Relaxed structures from a DFT study of a Si vacancy near the interface of pseudomorphic Si0.5Ge0.5 on Si(001)

They can include metastable forms and reference structures, such as a clean host or a free molecule. Learned potentials proposed many of the starting structures, and made any amorphous part.

A periodic cell (Ge60Si179), relaxed in r2SCAN:
239
Lattice="12.174 0 0 0 12.174 0 0 0 33.1968" pbc="T T T"
Ge 7.907 0.596 0.696
Si 11.587 1.819 0.681
Si 3.044 3.024 0.736
Si 6.674 4.268 0.677
Ge 10.342 5.472 0.673
Ge 1.832 6.672 0.721
Si 5.466 7.967 0.692
Ge 9.114 9.162 0.705
Ge 0.626 10.312 0.706
Si 4.268 11.574 0.731
Ge 0.021 0.022 2.12
Si 3.652 1.21 2.12
Ge 7.249 2.454 2.116
Ge 10.993 3.629 2.109
Si 2.414 4.819 2.12
Ge 6.075 6.113 2.062
Ge 9.782 7.318 2.138
Si 1.226 8.499 2.133
Si 4.892 9.764 2.105
Si 8.477 10.961 2.134
Si 1.861 0.616 3.524
Si 5.444 1.794 3.53
Ge 9.123 3.044 3.534
Si 0.624 4.261 3.53
Ge 4.23 5.478 3.511
Ge 7.898 6.733 3.542
Si 11.632 7.882 3.53
Ge 3.056 9.15 3.52
Si 6.679 10.363 3.525
Ge 10.314 11.559 3.519
Si 6.078 0 4.917
Si 0.02 6.067 4.903
Si 3.646 7.307 4.916
Si 7.283 8.565 4.918
Ge 10.988 9.704 4.921
Si 2.464 11.006 4.919
Ge 9.719 1.214 5.005
Ge 1.221 2.43 4.954
Ge 4.862 3.621 4.958
Ge 8.494 4.875 4.981
Si 7.846 0.62 6.35
Ge 1.842 6.662 6.327
Ge 5.47 7.901 6.313
Ge 9.12 9.099 6.346
Ge 0.642 10.422 6.349
Si 4.264 11.598 6.297
Si 11.572 1.821 6.388
Si 3.035 3.056 6.378
Si 6.684 4.221 6.375
Ge 10.39 5.482 6.366
Si 7.26 2.417 7.745
Si 10.989 3.63 7.745
Ge 4.852 9.779 7.722
Si 0.005 0.045 7.8
Ge 3.653 1.218 7.764
Si 2.46 4.85 7.764
Ge 6.077 6.047 7.783
Si 9.715 7.284 7.78
Ge 1.201 8.527 7.751
Ge 8.55 10.999 7.754
Ge 9.13 3.02 9.106
Si 1.814 0.625 9.182
Si 5.477 1.865 9.173
Ge 0.629 4.241 9.178
Si 4.236 5.434 9.182
Si 7.918 6.698 9.152
Ge 11.526 7.908 9.199
Ge 3.031 9.154 9.197
Ge 6.698 10.369 9.177
Si 10.386 11.565 9.173
Ge 8.515 4.874 10.546
Ge 6.103 0.063 10.603
Ge 9.754 1.203 10.596
Si 1.264 2.421 10.602
Si 4.815 3.627 10.58
Si 0.04 6.081 10.58
Ge 3.654 7.264 10.601
Ge 7.31 8.5 10.6
Si 10.918 9.759 10.575
Si 2.394 11 10.555
Si 7.939 0.623 12.028
Ge 11.622 1.837 12.035
Si 3.032 3.027 12.023
Ge 6.659 4.224 11.974
Ge 10.383 5.494 11.968
Si 1.82 6.644 11.995
Si 5.476 7.89 11.996
Si 9.134 9.184 11.985
Ge 0.584 10.366 11.965
Ge 4.2 11.606 11.975
Si 3.611 1.215 13.428
Si 7.332 2.427 13.39
Si 2.434 4.859 13.404
Ge 6.055 6.083 13.431
Ge 9.723 7.341 13.389
Ge 1.216 8.487 13.376
Ge 4.85 9.732 13.368
Si 8.557 10.981 13.376
Si 12.155 12.15 13.426
Ge 10.994 3.708 13.486
Ge 5.478 1.823 14.786
Si 9.103 3.077 14.789
Si 4.216 5.453 14.825
Si 7.925 6.662 14.781
Ge 6.713 10.385 14.761
Si 10.349 11.563 14.787
Ge 1.789 0.534 14.859
Si 0.676 4.358 14.875
Ge 11.559 7.952 14.864
Ge 3.042 9.073 14.856
Ge 7.314 8.496 16.146
Ge 9.703 1.225 16.166
Ge 1.218 2.467 16.22
Si 4.883 3.667 16.183
Si 8.549 4.882 16.173
Si 3.667 7.248 16.248
Si 10.927 9.792 16.233
Si 6.045 12.163 16.2
Ge 0.139 6.21 16.391
Ge 2.311 10.808 16.401
Si 6.718 4.274 17.534
Si 5.504 7.886 17.537
Si 9.104 9.15 17.539
Si 7.86 0.598 17.561
Si 11.536 1.831 17.574
Si 3.093 3.058 17.571
Si 10.358 5.494 17.573
Si 4.25 11.533 17.591
Si 2.015 6.941 17.894
Si 0.408 10.116 17.873
Si 3.651 1.21 18.925
Si 7.296 2.443 18.906
Si 10.954 3.663 18.93
Si 2.498 4.888 18.941
Si 6.118 6.082 18.914
Si 9.751 7.349 18.891
Si 4.867 9.683 18.902
Si 8.487 10.957 18.915
Si 12.115 12.164 18.932
Si 11.662 8.177 19.989
Si 2.949 8.859 19.994
Si 1.803 0.579 20.252
Si 5.483 1.81 20.274
Si 9.118 3.062 20.272
Si 0.633 4.291 20.253
Si 4.325 5.428 20.306
Si 7.938 6.715 20.27
Si 6.676 10.321 20.278
Si 10.286 11.618 20.297
Si 2.382 10.791 21.447
Si 0.056 6.251 21.451
Si 1.216 2.434 21.613
Si 8.538 4.895 21.623
Si 3.674 7.28 21.589
Si 7.309 8.517 21.634
Si 10.938 9.764 21.58
Si 6.071 12.149 21.621
Si 9.7 1.253 21.651
Si 4.906 3.616 21.657
Si 10.409 5.559 22.888
Si 1.832 6.708 22.935
Si 0.604 10.336 22.931
Si 4.202 11.484 22.886
Si 7.886 0.606 22.997
Si 11.562 1.84 22.975
Si 3.042 3.03 22.977
Si 6.724 4.261 23
Si 5.479 7.911 22.974
Si 9.137 9.129 22.971
Si 3.629 1.163 24.286
Si 10.98 3.707 24.289
Si 2.425 4.874 24.314
Si 6.085 6.087 24.339
Si 9.755 7.31 24.325
Si 1.216 8.523 24.314
Si 4.858 9.733 24.322
Si 8.526 10.954 24.336
Si 0.007 12.169 24.312
Si 7.307 2.433 24.357
Si 1.822 0.602 25.687
Si 5.457 1.8 25.67
Si 9.155 3.066 25.675
Si 0.612 4.273 25.691
Si 4.25 5.477 25.686
Si 7.922 6.695 25.689
Si 11.574 7.918 25.694
Si 3.035 9.128 25.688
Si 6.69 10.344 25.686
Si 10.358 11.564 25.688
Si 9.758 1.23 27.042
Si 1.219 2.438 27.047
Si 4.854 3.636 27.037
Si 8.524 4.869 27.056
Si 0.001 6.093 27.062
Si 3.645 7.302 27.052
Si 7.304 8.52 27.051
Si 10.96 9.742 27.06
Si 2.434 10.955 27.052
Si 6.085 12.169 27.05
Si 7.918 0.616 28.402
Si 11.575 1.829 28.42
Si 3.04 3.044 28.419
Si 6.688 4.247 28.405
Si 10.348 5.479 28.424
Si 1.826 6.7 28.428
Si 5.475 7.904 28.41
Si 9.127 9.134 28.419
Si 0.613 10.353 28.422
Si 4.26 11.563 28.416
Si 0.014 0.005 29.787
Si 3.65 1.216 29.782
Si 7.299 2.428 29.783
Si 10.961 3.652 29.787
Si 2.439 4.872 29.787
Si 6.077 6.074 29.774
Si 9.729 7.305 29.785
Si 1.219 8.531 29.788
Si 4.869 9.732 29.772
Si 8.522 10.968 29.779
Si 9.13 3.037 31.145
Si 7.896 6.692 31.144
Si 11.559 7.919 31.14
Si 6.687 10.352 31.137
Si 10.355 11.575 31.139
Si 1.838 0.606 31.164
Si 5.468 1.827 31.154
Si 0.619 4.255 31.151
Si 4.261 5.478 31.16
Si 3.051 9.133 31.15
Si 9.764 1.222 32.514
Si 1.236 2.435 32.531
Si 4.848 3.647 32.533
Si 8.486 4.855 32.499
Si 0.005 6.091 32.486
Si 3.67 7.317 32.519
Si 7.278 8.523 32.503
Si 10.954 9.748 32.495
Si 2.473 10.958 32.527
Si 6.057 12.164 32.509

A periodic cell (Ge60Si179, charge +1, net moment 1 μB), relaxed in r2SCAN:
239
Lattice="12.174 0 0 0 12.174 0 0 0 33.1968" pbc="T T T"
Ge 7.906 0.604 0.696
Si 11.587 1.827 0.68
Si 3.042 3.033 0.735
Si 6.672 4.275 0.676
Ge 10.342 5.481 0.672
Ge 1.831 6.681 0.72
Si 5.463 7.975 0.692
Ge 9.114 9.171 0.706
Ge 0.625 10.32 0.704
Si 4.266 11.582 0.729
Ge 0.02 0.029 2.116
Si 3.649 1.217 2.116
Ge 7.246 2.461 2.112
Ge 10.991 3.637 2.104
Si 2.409 4.826 2.117
Ge 6.07 6.118 2.057
Ge 9.779 7.325 2.134
Si 1.222 8.505 2.13
Si 4.888 9.771 2.102
Si 8.474 10.968 2.132
Si 1.859 0.62 3.518
Si 5.442 1.798 3.522
Ge 9.122 3.047 3.525
Si 0.621 4.265 3.525
Ge 4.227 5.481 3.505
Ge 7.893 6.733 3.531
Si 11.629 7.885 3.524
Ge 3.052 9.154 3.514
Si 6.676 10.366 3.518
Ge 10.312 11.562 3.512
Si 6.075 0.004 4.907
Ge 1.219 2.433 4.945
Ge 4.858 3.624 4.949
Si 0.014 6.069 4.896
Si 3.639 7.308 4.907
Si 7.274 8.562 4.905
Ge 10.982 9.705 4.911
Si 2.459 11.008 4.909
Ge 9.717 1.216 4.995
Ge 8.489 4.876 4.969
Si 7.844 0.62 6.335
Ge 1.837 6.66 6.318
Ge 5.464 7.898 6.303
Ge 9.111 9.091 6.327
Ge 0.636 10.42 6.335
Si 4.26 11.598 6.282
Si 11.57 1.817 6.375
Si 3.032 3.057 6.368
Si 6.682 4.22 6.363
Ge 10.383 5.479 6.355
Ge 3.65 1.216 7.748
Si 7.258 2.416 7.732
Si 10.987 3.625 7.729
Ge 1.194 8.524 7.737
Ge 4.84 9.776 7.704
Ge 8.538 10.988 7.728
Si 0 0.04 7.784
Si 2.457 4.849 7.753
Ge 6.069 6.042 7.769
Si 9.705 7.281 7.764
Ge 9.13 3.015 9.088
Si 7.908 6.695 9.139
Si 10.372 11.548 9.14
Si 1.812 0.616 9.161
Si 5.473 1.862 9.156
Ge 0.625 4.234 9.161
Si 4.234 5.423 9.172
Ge 11.518 7.901 9.181
Ge 3.026 9.149 9.182
Ge 6.687 10.368 9.159
Ge 8.511 4.872 10.525
Si 2.39 10.993 10.539
Ge 6.093 0.057 10.586
Ge 9.733 1.176 10.559
Si 1.26 2.409 10.576
Si 4.813 3.613 10.57
Si 0.032 6.074 10.559
Ge 3.654 7.259 10.58
Ge 7.287 8.501 10.581
Si 10.909 9.753 10.551
Ge 0.576 10.356 11.943
Si 7.926 0.621 12.014
Ge 11.602 1.803 11.974
Si 3.025 2.997 12.006
Ge 6.664 4.215 11.955
Ge 10.377 5.493 11.952
Si 1.822 6.622 11.962
Si 5.463 7.889 11.994
Si 9.12 9.192 11.962
Ge 4.193 11.598 11.967
Ge 1.233 8.47 13.33
Si 3.589 1.185 13.434
Si 7.31 2.417 13.38
Ge 10.95 3.648 13.41
Si 2.437 4.834 13.363
Ge 6.068 6.076 13.403
Ge 9.694 7.355 13.363
Ge 4.84 9.735 13.371
Si 8.532 10.974 13.361
Si 12.147 12.143 13.396
Ge 5.454 1.814 14.78
Si 9.081 3.065 14.771
Si 0.637 4.257 14.75
Si 4.231 5.434 14.779
Si 7.921 6.674 14.791
Ge 11.576 7.964 14.819
Ge 6.71 10.383 14.775
Si 10.348 11.567 14.767
Ge 1.759 0.475 14.884
Ge 3.008 9.097 14.864
Ge 9.681 1.221 16.155
Ge 1.199 2.442 16.191
Si 4.861 3.663 16.172
Si 8.519 4.87 16.16
Ge 0.034 6.061 16.183
Si 3.698 7.236 16.164
Ge 7.354 8.517 16.175
Si 11.008 9.822 16.177
Si 5.998 12.152 16.194
Ge 2.104 10.703 16.511
Si 6.689 4.277 17.525
Si 10.331 5.475 17.542
Si 7.831 0.596 17.556
Si 11.521 1.841 17.566
Si 3.061 3.063 17.558
Si 1.882 6.723 17.552
Si 5.485 7.91 17.559
Si 9.222 9.185 17.568
Si 4.169 11.529 17.579
Si 1.304 8.665 18.737
Si 12.156 0.012 18.871
Si 3.646 1.225 18.913
Si 7.287 2.452 18.897
Si 10.935 3.671 18.922
Si 2.455 4.885 18.925
Si 6.109 6.096 18.909
Si 9.773 7.327 18.892
Si 4.896 9.747 18.918
Si 8.521 10.98 18.915
Si 1.805 0.619 20.239
Si 11.636 8.017 20.156
Si 3.049 9.173 20.242
Si 5.473 1.844 20.27
Si 9.112 3.059 20.268
Si 0.608 4.287 20.255
Si 4.279 5.499 20.274
Si 7.937 6.722 20.259
Si 6.713 10.358 20.28
Si 10.356 11.595 20.253
Si 6.091 0.018 21.625
Si 9.739 1.242 21.625
Si 1.209 2.454 21.615
Si 4.874 3.669 21.635
Si 8.527 4.896 21.622
Si 0.033 6.159 21.567
Si 3.65 7.329 21.612
Si 7.319 8.535 21.631
Si 10.971 9.765 21.598
Si 2.433 10.985 21.616
Si 10.371 5.529 22.946
Si 7.916 0.626 22.987
Si 11.565 1.851 22.982
Si 3.04 3.062 22.979
Si 6.702 4.286 22.988
Si 1.831 6.727 22.975
Si 5.48 7.941 22.977
Si 9.15 9.148 22.976
Si 0.61 10.373 22.977
Si 4.261 11.589 22.981
Si 0 0.024 24.343
Si 3.653 1.24 24.343
Si 7.311 2.457 24.345
Si 10.969 3.695 24.325
Si 2.432 4.893 24.337
Si 6.083 6.111 24.343
Si 9.749 7.325 24.34
Si 1.218 8.548 24.342
Si 4.871 9.762 24.341
Si 8.531 10.973 24.341
Si 1.827 0.632 25.704
Si 5.482 1.847 25.703
Si 9.142 3.074 25.694
Si 0.611 4.288 25.704
Si 4.259 5.497 25.702
Si 7.917 6.716 25.7
Si 11.569 7.935 25.708
Si 3.045 9.152 25.702
Si 6.701 10.364 25.7
Si 10.351 11.587 25.707
Si 6.09 0.018 27.061
Si 9.745 1.244 27.064
Si 1.219 2.46 27.065
Si 4.871 3.67 27.066
Si 8.522 4.888 27.066
Si 0.001 6.11 27.072
Si 3.648 7.322 27.063
Si 7.306 8.539 27.064
Si 10.957 9.76 27.071
Si 2.437 10.978 27.063
Si 7.914 0.63 28.423
Si 11.572 1.846 28.43
Si 3.046 3.064 28.429
Si 6.697 4.273 28.43
Si 10.347 5.495 28.432
Si 1.827 6.717 28.434
Si 5.477 7.923 28.421
Si 9.127 9.149 28.431
Si 0.614 10.37 28.426
Si 4.263 11.583 28.424
Si 0.012 0.02 29.792
Si 3.651 1.233 29.789
Si 7.299 2.445 29.797
Si 10.959 3.667 29.795
Si 2.439 4.889 29.794
Si 6.08 6.098 29.789
Si 9.73 7.319 29.793
Si 1.218 8.547 29.792
Si 4.868 9.749 29.778
Si 8.52 10.98 29.791
Si 11.561 7.931 31.143
Si 6.685 10.363 31.145
Si 10.356 11.586 31.144
Si 1.838 0.619 31.165
Si 5.466 1.841 31.161
Si 9.131 3.049 31.153
Si 0.619 4.268 31.154
Si 4.261 5.493 31.166
Si 7.899 6.709 31.154
Si 3.05 9.147 31.153
Si 6.055 0.002 32.512
Si 9.764 1.232 32.518
Si 1.234 2.446 32.531
Si 4.845 3.659 32.536
Si 8.484 4.867 32.503
Si 0.004 6.103 32.487
Si 3.667 7.331 32.52
Si 7.277 8.536 32.51
Si 10.953 9.758 32.497
Si 2.47 10.97 32.528

A periodic cell (Ge60Si179, charge +1, net moment 1 μB), relaxed in r2SCAN:
239
Lattice="12.174 0 0 0 12.174 0 0 0 33.1968" pbc="T T T"
Ge 7.909 0.596 0.7
Si 11.59 1.819 0.684
Si 3.045 3.024 0.738
Si 6.674 4.267 0.681
Ge 10.344 5.472 0.676
Ge 1.833 6.672 0.724
Si 5.465 7.966 0.696
Ge 9.116 9.162 0.709
Ge 0.627 10.312 0.708
Si 4.268 11.573 0.734
Ge 0.023 0.022 2.12
Si 3.652 1.21 2.12
Ge 7.25 2.454 2.117
Ge 10.995 3.63 2.108
Si 2.414 4.819 2.12
Ge 6.075 6.112 2.063
Ge 9.784 7.319 2.138
Si 1.227 8.499 2.132
Si 4.892 9.764 2.106
Si 8.479 10.962 2.134
Si 1.861 0.619 3.522
Si 5.444 1.796 3.526
Ge 9.125 3.047 3.529
Si 0.624 4.263 3.528
Ge 4.229 5.481 3.508
Ge 7.898 6.735 3.537
Si 11.633 7.885 3.526
Ge 3.055 9.154 3.518
Si 6.681 10.367 3.521
Ge 10.316 11.561 3.516
Si 6.078 0.004 4.911
Ge 1.219 2.433 4.949
Si 0.02 6.071 4.897
Si 3.646 7.311 4.909
Si 7.285 8.569 4.909
Ge 10.99 9.708 4.915
Si 2.464 11.01 4.914
Ge 9.721 1.217 4.999
Ge 4.86 3.625 4.95
Ge 8.494 4.878 4.972
Si 7.846 0.625 6.339
Ge 1.841 6.669 6.319
Ge 5.471 7.91 6.299
Ge 9.121 9.102 6.335
Ge 0.641 10.428 6.342
Si 4.263 11.605 6.288
Si 11.57 1.825 6.382
Si 3.033 3.063 6.369
Si 6.683 4.227 6.362
Ge 10.389 5.487 6.355
Si 7.257 2.424 7.729
Si 10.985 3.636 7.735
Ge 1.201 8.533 7.742
Ge 4.851 9.785 7.708
Ge 8.55 11.002 7.738
Si 0.005 0.051 7.792
Ge 3.652 1.226 7.752
Si 2.459 4.858 7.753
Ge 6.078 6.058 7.763
Si 9.717 7.288 7.767
Ge 9.123 3.029 9.091
Si 7.917 6.703 9.134
Si 1.816 0.634 9.17
Si 5.476 1.876 9.156
Ge 0.625 4.251 9.163
Si 4.24 5.45 9.159
Ge 11.525 7.916 9.186
Ge 3.032 9.163 9.183
Ge 6.697 10.377 9.159
Si 10.381 11.569 9.156
Ge 8.506 4.882 10.533
Si 2.399 11.01 10.541
Ge 6.102 0.072 10.581
Ge 9.74 1.207 10.572
Si 1.262 2.433 10.584
Si 4.824 3.65 10.553
Si 0.034 6.089 10.567
Ge 3.656 7.274 10.585
Ge 7.311 8.507 10.575
Si 10.914 9.766 10.56
Ge 10.373 5.502 11.95
Ge 0.583 10.38 11.941
Si 7.928 0.634 12.011
Ge 11.61 1.84 11.997
Si 3.042 3.059 11.982
Ge 6.653 4.237 11.97
Si 1.819 6.653 11.973
Si 5.483 7.895 11.975
Si 9.125 9.194 11.966
Ge 4.208 11.616 11.959
Ge 1.214 8.5 13.346
Ge 4.874 9.738 13.344
Si 3.636 1.261 13.374
Si 7.327 2.437 13.381
Si 2.431 4.873 13.384
Ge 6.042 6.099 13.431
Ge 9.699 7.348 13.367
Si 8.549 10.992 13.355
Si 12.151 12.167 13.395
Ge 10.972 3.699 13.45
Ge 1.809 0.614 14.767
Ge 5.476 1.84 14.779
Si 9.099 3.075 14.779
Si 0.659 4.331 14.819
Si 4.194 5.475 14.827
Si 7.912 6.672 14.785
Ge 11.547 7.956 14.817
Ge 3.053 9.086 14.808
Ge 6.724 10.388 14.765
Si 10.345 11.574 14.754
Si 6.067 0.006 16.193
Ge 9.713 1.225 16.157
Ge 1.215 2.481 16.205
Si 4.866 3.685 16.182
Si 8.524 4.876 16.163
Ge 7.317 8.503 16.173
Si 10.934 9.799 16.184
Ge 2.402 10.924 16.247
Ge 0.068 6.163 16.299
Si 3.626 7.285 16.253
Si 6.703 4.274 17.534
Si 7.877 0.602 17.559
Si 11.543 1.834 17.565
Si 3.078 3.074 17.568
Si 10.337 5.463 17.556
Si 5.473 7.897 17.555
Si 9.145 9.151 17.555
Si 0.53 10.315 17.616
Si 4.267 11.568 17.576
Si 1.871 6.862 17.791
Si 3.65 1.228 18.924
Si 7.295 2.442 18.904
Si 10.949 3.653 18.93
Si 2.462 4.902 18.948
Si 6.113 6.087 18.915
Si 9.789 7.323 18.884
Si 4.815 9.703 18.903
Si 8.485 10.95 18.914
Si 12.145 12.172 18.92
Si 2.931 8.977 20.145
Si 11.628 7.929 20.223
Si 1.816 0.585 20.262
Si 5.482 1.818 20.278
Si 9.122 3.036 20.275
Si 0.626 4.241 20.273
Si 4.306 5.45 20.302
Si 7.951 6.702 20.274
Si 6.658 10.319 20.275
Si 10.315 11.571 20.275
Si 2.393 10.86 21.537
Si 9.722 1.214 21.642
Si 1.22 2.411 21.635
Si 8.536 4.87 21.629
Si 0.047 6.101 21.596
Si 3.651 7.285 21.612
Si 7.309 8.512 21.627
Si 10.984 9.737 21.593
Si 6.074 12.153 21.625
Si 4.89 3.628 21.654
Si 4.231 11.509 22.937
Si 7.901 0.592 22.994
Si 11.563 1.816 22.991
Si 3.046 3.025 22.993
Si 6.713 4.253 23.003
Si 10.366 5.491 22.971
Si 1.844 6.681 22.998
Si 5.481 7.906 22.985
Si 9.144 9.11 22.974
Si 0.611 10.335 22.982
Si 3.639 1.176 24.321
Si 10.971 3.655 24.34
Si 6.088 6.078 24.349
Si 9.752 7.299 24.347
Si 1.219 8.511 24.347
Si 4.865 9.727 24.338
Si 8.534 10.943 24.341
Si 0.002 12.163 24.347
Si 7.31 2.421 24.357
Si 2.44 4.851 24.356
Si 1.827 0.598 25.708
Si 5.471 1.799 25.691
Si 9.141 3.039 25.706
Si 0.613 4.256 25.716
Si 4.264 5.465 25.713
Si 7.917 6.688 25.708
Si 11.572 7.908 25.717
Si 3.044 9.12 25.708
Si 6.7 10.332 25.698
Si 10.353 11.554 25.711
Si 9.749 1.212 27.071
Si 1.222 2.428 27.071
Si 4.87 3.629 27.062
Si 8.525 4.859 27.071
Si 0.002 6.082 27.079
Si 3.651 7.294 27.069
Si 7.306 8.512 27.068
Si 10.958 9.733 27.079
Si 2.438 10.948 27.068
Si 6.091 12.161 27.062
Si 7.914 0.603 28.427
Si 11.574 1.82 28.436
Si 3.047 3.038 28.433
Si 6.696 4.242 28.428
Si 10.348 5.472 28.438
Si 1.829 6.694 28.439
Si 5.477 7.9 28.427
Si 9.127 9.127 28.437
Si 0.615 10.346 28.433
Si 4.265 11.557 28.428
Si 3.655 1.21 29.793
Si 7.302 2.421 29.8
Si 10.962 3.645 29.799
Si 2.442 4.867 29.797
Si 6.081 6.071 29.789
Si 9.731 7.297 29.797
Si 1.221 8.525 29.797
Si 4.871 9.728 29.784
Si 8.521 10.958 29.797
Si 0.015 12.172 29.799
Si 11.561 7.915 31.147
Si 10.357 11.57 31.149
Si 1.841 0.602 31.171
Si 5.469 1.824 31.166
Si 9.133 3.033 31.157
Si 0.621 4.251 31.157
Si 4.262 5.475 31.17
Si 7.898 6.689 31.156
Si 3.052 9.13 31.158
Si 6.687 10.346 31.151
Si 9.767 1.218 32.522
Si 1.238 2.432 32.535
Si 4.849 3.645 32.54
Si 8.487 4.851 32.507
Si 0.007 6.088 32.49
Si 3.67 7.315 32.525
Si 7.279 8.52 32.513
Si 10.956 9.744 32.501
Si 2.474 10.955 32.532
Si 6.058 12.162 32.517
